Computed values

Crystal	Symmetry	Case	Method	Density of states within about 0.4 eV of the Fermi level [states/eV per atom]
NiCo$_{2}$Zr$_{2}$	Immm	-	DFT-PBEsol	1.150
Cd$_{2}$OTe	I$\bar{4}$2d	-	optB86b-vdW	0.211
Hf$_{4}$Sc$_{2}$AsP	Amm2	1:1 superlattice	DFT-r2SCAN	0.743
Sr3Pb3Sn2O2	R-3m	1 + 1 superlattice	mTASK	0.201